NbAg₃Se₄ [P-43m]; r²SCAN; dS/dΩ of the strongest Raman line with ω > 50 cm⁻¹ 1542.9 10⁻⁹ per cm and steradian; Raman efficiency summed over all non-longitudinal modes above 50 cm⁻¹ 3563.4 10⁻⁹ per cm and steradian; strongest-peak-to-total Raman area ratio A_peak/A_total 43 %; maximum zone-center phonon frequency without the nonanalytic correction 282 cm^-1